DFT results

[PBEsol ΔSCF on r²SCAN geometries] rhombohedral perovskite LAO, pair made of H in an interstitial position and a Hf atom occupying an Al lattice site (H(i)–Hf(Al)), charge 0, atom: O with 1 Al at 1.85 Å, 1 Hf at 2.02 Å and 4 La at 2.55 to 3.00 Å, 2.0 Å from the defect (remark: such values missed their lab check): binding-energy shift of the O 1s photoemission peak from its position in the defect-free material = 0.26 eV
[HSE06 ΔSCF] SiO2 on InGaZnO4 (both amorphous, model 2), O atom (bonded to 1 H at 0.97 Å, 1 Si at 1.70 Å and 1 In at 2.23 Å; bonded to the added H; 0.6 Å into the amorphous SiO2 from the interface) at N on O's site with added H (charge +6; 0.2 Å into the amorphous InGaZnO4 from the interface) in a stack (remark: atoms' shifts narrowly missed their lab check; one small model of the interface; includes a wider rearrangement of the stack; an unsure alignment): O 1s core-level shift relative to the same atom in the defect-free structure = 3.51 eV
[HSE06 ΔSCF on r²SCAN geometries] amorphous InGaZnO4 of low density (5.53 g/cm³), O atom (of those within 4 Å) whose 1s level changes most at an O vacancy (charge 0) (remark: not checked against measurements; a learned potential made the glass; some sites may ionize in a larger cell; some sites include a lasting rearrangement of the glass): average O 1s binding energy shift of 32 sites with respect to the O average in the defect-free film = -0.11 eV, O 1s core-level binding energy shift relative to the O average in the defect-free film (minimum over 32 sites) = -1.20 eV, shift in O 1s core-electron binding energy (ΔCEBE) from the O average of the film without defects, maximum of 32 sites = 1.27 eV, O 1s XPS BE shift variability between sites (1 SD, n = 32) = 0.58 eV, O 1s core-level shift (CLS) from the mean O 1s binding energy of the defect-free film, averaged over the 5 sites with 2 In and 1 Ga nearest neighbours = -0.19 eV
[r²SCAN ΔSCF on r²SCAN+rVV10 geometries] α-cristobalite SiO2 (101) with silanol number αOH = 4.9 nm⁻² (single silanols), O atom (in C8H21HfN2O2; bonded to H and C; accepting 2 H bonds from O, donating an H bond to O) of the adsorbed product of the step O-Hf(NEtMe)3* + glycol → O-Hf(NEtMe)2(OCH2CH2OH)* + HNEtMe (earlier: Hf(NEtMe)4 binds at O-H and loses NEtMe as HNEtMe), coverage 0.61 per nm² (remark: not checked against measurements; the product may have lower forms): core-level O 1s binding-energy shift (relative to O bonded to H and C in gaseous glycol, a mean over 2 such atoms) = 0.20 eV, initial-state part of the O 1s shift (relative to O bonded to H and C in gaseous glycol, a mean over 2 such atoms) = 1.59 eV, final-state (screening) part of the O 1s shift (relative to O bonded to H and C in gaseous glycol, a mean over 2 such atoms) = -1.39 eV
[r²SCAN ΔSCF] amorphous indium gallium zinc oxide with an atomic ratio of In:Ga:Zn = 5:1:3, O atom (neighbours In at 2.14 Å (which has 6 O), In at 2.17 Å (5 O), In at 2.20 Å (6 O), Zn at 2.38 Å (5 O); 2.68 Å from the defect) at interstitial H (charge -1; as H on metal; nearest metals Zn at 1.7 Å, In at 1.9 Å, Zn at 2.6 Å, In at 3.2 Å and In at 3.3 Å) (remark: not checked against measurements; a learned potential made the glass; usually not the lowest form at this charge; includes a lasting rearrangement of the glass; without the cell's charged background, about 0.2 eV higher per unit of positive charge): oxygen 1s core-level binding energy minus its mean value in the film without defects = -0.77 eV
[PBEsol ΔSCF on HSE06 geometries] amorphous HfO2 film on amorphous In3GaZn2O8, O atom (bonded to 1 H at 0.96 Å and 2 Hf at 2.15 to 2.25 Å; bonded to the added H; 1.0 Å into the amorphous HfO2 from the interface) at an O vacancy with added NH (charge +6; 0.7 Å into the amorphous In3GaZn2O8 from the interface) in a stack (remark: atoms' shifts narrowly missed their lab check; one small model of the interface; includes a wider rearrangement of the stack; atoms move off their sites; the passivant doesn't stay bonded at the defect; a lower structure may be missing): O 1s core-level shift relative to the same atom in the defect-free structure = 2.69 eV, O 1s ΔBE, initial-state part (with defect minus without, same atom) = 1.97 eV, core-hole screening contribution to the O 1s shift with respect to the same atom in the absence of the defect = 0.72 eV
[HSE06 ΔSCF] amorphous HfO2 film on amorphous SiO2, added O atom (bonded to 1 Si at 1.60 Å and 1 Hf at 1.96 Å with an angle of 128°; 1.4 Å into the amorphous SiO2 from the interface) at interstitial O (charge -2; 1.4 Å into the amorphous SiO2 from the interface) in a stack (remark: atoms' shifts narrowly missed their lab check; one small model of the interface; includes a wider rearrangement of the stack; includes this model's interface dipole): ΔBE(O 1s) vs. the interior mean of defect-free amorphous HfO2 = 0.32 eV
[PBEsol ΔSCF on HSE06 geometries] SiO2 on Si0.75Ge0.25(110) strained to Si, O atom (bonded to 2 Si at 1.63 to 1.64 Å with an angle of 125°; 2.5 Å from the defect's centre; 1.1 Å into the amorphous SiO2 from the interface) at interstitial H (charge +1; 1.4 Å into the Si0.75Ge0.25 from the interface) in a stack (remark: atoms' shifts narrowly missed their lab check; one small model of the interface): O 1s core-level shift relative to the same atom in the defect-free structure = 0.58 eV, O 1s ΔBE, initial-state part (with defect minus without, same atom) = 0.62 eV, core-hole screening contribution to the O 1s shift with respect to the same atom in the absence of the defect = -0.04 eV
[HSE06 ΔSCF] HfO2/SiO2 (La-doped) on Si(001), O atom (bonded to 1 Si at 1.59 Å and 1 La at 2.25 Å with an angle of 143°; 3.7 Å from the defect's centre; 0.6 Å into the amorphous SiO2 from the SiO2/HfO2 interface nearest the channel's upper face) at an O vacancy with added H (charge +1; at the SiO2/HfO2 interface nearest the channel's upper face) in a stack (remark: atoms' shifts narrowly missed their lab check; one small model of the interface; includes a wider rearrangement of the stack; atoms move off their sites): O 1s core-level shift relative to the mean binding energy inside the defect-free amorphous SiO2 on the channel's upper face = -1.98 eV
[HSE06 ΔSCF on r²SCAN geometries] a-Ga-Zn-O (cation ratio Ga:Zn = 1:1), O atom (of a hydroxyl; neighbours Zn at 1.94 Å (which has 4 O), Zn at 2.08 Å (4 O), Zn at 2.20 Å (4 O); H at 0.968 Å; 0.97 Å from the defect) at interstitial H (charge +1; as a hydroxyl; nearest metals Zn at 2.3 Å, Zn at 2.4 Å, Zn at 2.4 Å, Zn at 2.6 Å and Ga at 3.6 Å) (remark: a learned potential made the glass; without the cell's charged background, about 0.2 eV higher per unit of positive charge): oxygen 1s core-level binding energy minus its mean value in the film without defects = 1.74 eV
[r²SCAN ΔSCF] amorphous Ga-Zn oxide (Ga:Zn = 1:5), O atom (neighbours Ga at 1.84 Å (which has 4 O), Ga at 1.88 Å (4 O), Ga at 1.97 Å (3 O); 3.52 Å from the defect) at an O vacancy (charge 0; the missing O was bonded to 1 Ga and 3 Zn; nearest metals Ga at 1.6 Å, Zn at 1.7 Å, Zn at 2.6 Å, Zn at 2.8 Å and Ga at 3.2 Å) (remark: not checked against measurements; a learned potential made the glass): oxygen 1s core-level binding energy minus its mean value in the film without defects = 0.18 eV
[PBEsol ΔSCF on HSE06 geometries] amorphous Al2O3 film on amorphous InGaZn4O7, O atom (bonded to 1 Al at 1.81 Å, 1 Ga at 1.92 Å and 2 Zn at 1.96 to 2.26 Å; 2.8 Å from the defect's centre; 0.3 Å into the amorphous Al2O3 from the interface) at an O vacancy with added N (charge -1; 0.9 Å into the amorphous InGaZn4O7 from the interface) in a stack (remark: atoms' shifts narrowly missed their lab check; one small model of the interface): O 1s core-level shift relative to the same atom in the defect-free structure = -0.87 eV, O 1s ΔBE, initial-state part (with defect minus without, same atom) = -0.92 eV, core-hole screening contribution to the O 1s shift with respect to the same atom in the absence of the defect = 0.05 eV
[HSE06 ΔSCF on r²SCAN geometries] a-In-Ga-O (cation ratio In:Ga = 1:5), O atom (neighbours Ga at 1.88 Å (which has 5 O), Ga at 1.89 Å (5 O), Ga at 1.98 Å (4 O); 2.93 Å from the defect) at an O vacancy (charge 0; the missing O was bonded to 3 Ga; nearest metals Ga at 1.4 Å, Ga at 1.7 Å, Ga at 2.8 Å, Ga at 3.1 Å and Ga at 3.3 Å) (remark: not checked against measurements; a learned potential made the glass; includes a lasting rearrangement of the glass): oxygen 1s core-level binding energy minus its mean value in the film without defects = -1.16 eV
[LAK ΔSCF on r²SCAN geometries] amorphous indium gallium zinc oxide with an atomic ratio of In:Ga:Zn = 1:1:2, O atom (neighbours Ga at 1.83 Å (which has 4 O), Zn at 1.91 Å (4 O), In at 2.31 Å (6 O); 2.6 Å from the defect) at interstitial H (charge -1; as H on metal; nearest metals Zn at 1.6 Å, Zn at 1.9 Å, Ga at 2.5 Å, Zn at 2.6 Å and Ga at 3.0 Å) (remark: not checked against measurements; a learned potential made the glass; usually not the lowest form at this charge; without the cell's charged background, about 0.2 eV higher per unit of positive charge): oxygen 1s core-level binding energy minus its mean value in the film without defects = -0.78 eV
[LAK ΔSCF on r²SCAN geometries] a-Ga-Zn-O (cation ratio Ga:Zn = 1:2), O atom (neighbours Ga at 1.82 Å (which has 4 O), Ga at 1.89 Å (4 O), Ga at 1.91 Å (4 O); 2.5 Å from the defect) at an O vacancy (charge +2; the missing O was bonded to 2 Ga and 2 Zn; nearest metals Zn at 2.1 Å, Ga at 2.2 Å, Ga at 2.5 Å, Zn at 2.6 Å and Zn at 3.1 Å) (remark: not checked against measurements; a learned potential made the glass; includes a lasting rearrangement of the glass; without the cell's charged background, about 0.2 eV higher per unit of positive charge): oxygen 1s core-level binding energy minus its mean value in the film without defects = 1.02 eV
[r²SCAN ΔSCF on r²SCAN+rVV10 geometries] CH3-terminated Si(111) (one CH3 per surface Si atom), O atom (in HO2Ru; bonded to Ru, and to 2 Si of the surface) of reacted RuO4 (split into HORu (with H from the slab, on C) and 3 × O (on Si)), coverage 0.87 per nm² (remark: not checked against measurements; other products may be lower): O 1s BE shift (reference: O attached to Ru in RuO4 vapor) = -3.48 eV, initial-state term of ΔEB(O 1s) relative to O attached to Ru in RuO4 gas = -2.24 eV, O 1s core-level shift minus its initial-state part, relative to O bonded to Ru in gas-phase RuO4 = -1.24 eV
[r²SCAN ΔSCF] amorphous Ga2O3, random atom, defect-free (remark: not checked against measurements; a learned potential made the glass): average O 1s binding energy shift of 64 sites with respect to the O average in the defect-free film = -0.05 eV, O 1s core-level binding energy shift relative to the O average in the defect-free film (minimum over 64 sites) = -1.10 eV, shift in O 1s core-electron binding energy (ΔCEBE) from the O average of the film without defects, maximum of 64 sites = 0.93 eV, O 1s XPS BE shift variability between sites (1 SD, n = 64) = 0.48 eV, average O 1s binding energy shift of the 3 O atoms coordinated by 2 Ga, with respect to the O average in the defect-free film = -0.75 eV, average O 1s binding energy shift of the 56 O atoms coordinated by 3 Ga, with respect to the O average in the defect-free film = -0.01 eV
[HSE06 ΔSCF on r²SCAN geometries] a-In-Zn-O (cation ratio In:Zn = 1:2), O atom (neighbours Zn at 1.99 Å (which has 4 O), In at 2.09 Å (6 O), In at 2.11 Å (5 O), In at 2.43 Å (6 O)), defect-free, quenched sample 7 (remark: not checked against measurements; a learned potential made the glass): oxygen 1s core-level binding energy minus its mean value in the film without defects = -0.17 eV
[LAK ΔSCF on r²SCAN geometries] amorphous indium gallium zinc oxide with an atomic ratio of In:Ga:Zn = 1:3:2, O atom (of a hydroxyl; neighbours Ga at 2.00 Å (which has 5 O), In at 2.38 Å (6 O); H at 0.966 Å; 0.97 Å from the defect) at interstitial H (charge -1; as a hydroxyl; nearest metals Ga at 2.4 Å, Ga at 2.7 Å, Ga at 2.7 Å, In at 2.7 Å and In at 2.8 Å) (remark: a learned potential made the glass; metals trap two of the electrons, and in HSE06 such forms are almost never as stable as charge +1; without the cell's charged background, about 0.2 eV higher per unit of positive charge): oxygen 1s core-level binding energy minus its mean value in the film without defects = 0.61 eV
[r²SCAN ΔSCF on HSE06 geometries] Al2O3 on Si(001), O atom (bonded to 2 Si at 1.72 to 1.75 Å and 1 Al at 1.99 Å; 5.5 Å from the defect's centre; 0.1 Å into the amorphous Al2O3 from the interface) at interstitial H (charge +1; 1.5 Å into the amorphous Al2O3 from the interface) in a stack (remark: atoms' shifts narrowly missed their lab check; one small model of the interface): O 1s core-level shift relative to the same atom in the defect-free structure = 0.32 eV
[r²SCAN ΔSCF] Pt(111)/m-HfO2(010)/Pt(111) MIM stack, O atom (bonded to 4 Hf at 2.08 to 2.30 Å; 3.8 Å from the defect's centre; 4.1 Å into the monoclinic HfO2(010) from the electrode's outer plane) at interstitial N (1.2 Å outside the electrode's outer plane) in a stack (remark: atoms' shifts narrowly missed their lab check; one small model of the interface): O 1s core-level shift relative to the same atom in the defect-free structure = 0.05 eV
[HSE06 ΔSCF] ZrO2/SiO2 on Si(001), O atom (bonded to 2 Si at 1.63 to 1.64 Å with an angle of 166°; 2.8 Å from the defect's centre; 2.8 Å into the amorphous SiO2 from the Si/SiO2 interface at the channel's upper face) at interstitial H (charge 0; spin moment 1 μB; 1.3 Å into the amorphous SiO2 from the Si/SiO2 interface at the channel's upper face) in a stack (remark: atoms' shifts narrowly missed their lab check; one small model of the interface; the mean of any spin-split line): O 1s core-level shift relative to the same atom in the defect-free structure = -0.03 eV
[r²SCAN ΔSCF] amorphous indium gallium zinc oxide with an atomic ratio of In:Ga:Zn = 1:4:1, O atom (neighbours Zn at 1.92 Å (which has 3 O), In at 1.99 Å (5 O), In at 2.15 Å (6 O); 2.84 Å from the defect) at interstitial H (charge -1; as H on metal; nearest metals Zn at 1.7 Å, Zn at 1.7 Å, Ga at 2.6 Å, Ga at 3.1 Å and In at 3.3 Å) (remark: not checked against measurements; a learned potential made the glass; usually not the lowest form at this charge; without the cell's charged background, about 0.2 eV higher per unit of positive charge): oxygen 1s core-level binding energy minus its mean value in the film without defects = -0.93 eV
[HSE06 ΔSCF on r²SCAN+rVV10 geometries] hydroxylated anatase TiO2(001) at a terminal OH coverage of 4.7 nm⁻², O atom (bonded to C, and to Ti of the surface; accepting an H bond from O) of intact adsorbed acetylacetone (enol), coverage 0.78 per nm² (remark: not checked against measurements; the real surface's full reconstruction is left out): shift in oxygen 1s binding energy from that of oxygen bonded to carbon in acetylacetone vapor = 0.42 eV
[HSE06 ΔSCF on r²SCAN+rVV10 geometries] bare Cu2O(111), O atom (bonded to H and C, and to Cu of the surface; donating an H bond to O) of intact adsorbed MeOH, coverage 0.81 per nm² (remark: not checked against measurements; another termination may be more stable; the surface is metastable, as it has a lower form; includes a rearrangement of the slab): O 1s core-level shift relative to O bonded to H and C in gas-phase methanol = -0.15 eV
[HSE06 ΔSCF] amorphous Al2O3 film on amorphous InGa3Zn2O8, O atom (bonded to 3 Al at 1.77 to 2.01 Å; 4.1 Å from the defect's centre; 4.1 Å into the amorphous Al2O3 from the other interface) at an O vacancy (charge +2; 5.2 Å into the amorphous Al2O3 from the interface) in a stack (remark: atoms' shifts narrowly missed their lab check; one small model of the interface): ΔBE(O 1s) vs. the interior mean of defect-free amorphous Al2O3 = 0.51 eV
[LAK ΔSCF on r²SCAN geometries] amorphous In-Ga-Zn oxide (In:Ga:Zn = 1:3:6), O atom (of a hydroxyl; neighbours Ga at 1.96 Å (which has 5 O), Zn at 2.11 Å (5 O); H at 0.981 Å; 0.98 Å from the defect) at interstitial H (charge -1; as a hydroxyl; nearest metals Ga at 2.5 Å, Zn at 2.7 Å, Ga at 2.8 Å, Zn at 2.9 Å and In at 2.9 Å) (remark: a learned potential made the glass; metals trap two of the electrons, and in HSE06 such forms are almost never as stable as charge +1; includes a lasting rearrangement of the glass; without the cell's charged background, about 0.2 eV higher per unit of positive charge): oxygen 1s core-level binding energy minus its mean value in the film without defects = 0.07 eV
[r²SCAN ΔSCF on r²SCAN+rVV10 geometries] HfO2(001) (monoclinic, fluorinated, bridging F: 7.6 nm⁻²), O atom (bonded to C, and to Hf of the surface) of intact adsorbed acetic acid, coverage 0.95 per nm² (remark: not checked against measurements; one of several forms of this termination; the surface is metastable, as it has a lower form): O 1s BE shift (reference: O attached to C in AcOH vapor) = 0.22 eV, initial-state term of ΔEB(O 1s) relative to O attached to C in AcOH gas = 1.77 eV, O 1s core-level shift minus its initial-state part, relative to O bonded to C in gas-phase AcOH = -1.55 eV
[PBEsol ΔSCF on HSE06 geometries] orthorhombic Hf0.5Zr0.5O2(100) on amorphous SiO2, O atom (bonded to 1 Si at 1.61 Å and 1 Zr at 2.04 Å with an angle of 104°; 4.4 Å from the defect's centre; 0.3 Å into the amorphous SiO2 from the interface) at an O vacancy with 2 Al in place of Zr and Hf beside it (charge -2; 0.8 Å into the orthorhombic Hf0.5Zr0.5O2 from the interface) in a stack (remark: atoms' shifts narrowly missed their lab check; one small model of the interface; the alloy is an ordered stand-in; includes a wider rearrangement of the stack; atoms move off their sites): O 1s core-level shift relative to the same atom in the defect-free structure = -1.26 eV, O 1s ΔBE, initial-state part (with defect minus without, same atom) = -1.29 eV, core-hole screening contribution to the O 1s shift with respect to the same atom in the absence of the defect = 0.03 eV
[r²SCAN ΔSCF] amorphous In2O3, O atom (neighbours In at 2.00 Å (which has 4 O), In at 2.13 Å (6 O), In at 2.14 Å (6 O); 2.74 Å from the defect) at an O vacancy (charge +2; the missing O was bonded to 4 In; nearest metals In at 2.3 Å, In at 2.5 Å, In at 2.5 Å, In at 2.7 Å and In at 3.7 Å) (remark: not checked against measurements; a learned potential made the glass; without the cell's charged background, about 0.2 eV higher per unit of positive charge): oxygen 1s core-level binding energy minus its mean value in the film without defects = 0.28 eV
[LAK ΔSCF on r²SCAN geometries] TiN(001)/monoclinic HfO2(010)/TiN(001) capacitor, O atom (bonded to 3 Hf at 2.08 to 2.16 Å and 1 Ti at 2.23 Å; 2.9 Å from the defect's centre; 2.2 Å into the monoclinic HfO2(010) from the electrode's outer plane) at an O vacancy (2.2 Å into the monoclinic HfO2(010) from the electrode's outer plane) in a stack (remark: atoms' shifts narrowly missed their lab check; one small model of the interface; the stack has a lower, rebuilt form; the shift's zero is unsure by a few tenths of an eV): O 1s CLS vs. the average BE 3–5.5 Å from the metal in defect-free m-HfO2(010) = 0.20 eV
[r²SCAN ΔSCF on HSE06 geometries] amorphous Al2O3 film on amorphous InGaZnO4, O atom (bonded to 2 Al at 1.72 Å with an angle of 133°; 2.8 Å from the defect's centre; 2.1 Å into the amorphous Al2O3 from the interface) at an O vacancy with added N (charge -1; 1.8 Å into the amorphous Al2O3 from the interface) in a stack (remark: atoms' shifts narrowly missed their lab check; one small model of the interface): ΔBE(O 1s) vs. the interior mean of defect-free amorphous Al2O3 = -1.61 eV